- baddeleyite (zirconium dioxide), lanthanum–niobium complex (La_Zr–Nb_Zr), charge +1, spin 1/2, about C1 symmetry, nucleus: Zr with 7 O at 2.03 to 2.51 Å, 2.51 Å from the atom with the most spin: r2SCAN on HSE06 geometries (remark: a lower, rearranged state exists) ⁹¹Zr nuclear quadrupole coupling constant (NQCC) 28.4 MHz, net unpaired spin inside the atomic Voronoi polyhedron -0.014 electrons